Calculated properties

rubidium lithium molybdate (#173)
functional: r²SCAN
crystallographic density Dx: 3.34 g/cm³
formation energy ΔEcp relative to the most competing phases: 5 meV atom⁻¹
atomisation energy per atom: 5.07 eV per atom

L12 Fe3Ga
functional: r²SCAN
bulk elastic modulus: 175 GPa